formula & space group & functional & quadrupole coupling size (Al) [MHz] & highest NQR line (Al) [MHz] & field gradient Vzz (Si) [×10²¹ V/m²] \\
\hline
calcium aluminum silicide CaAl₂Si₂ & P-3m1, #164 & r²SCAN & 1.37 & 0.410 & -0.01 \\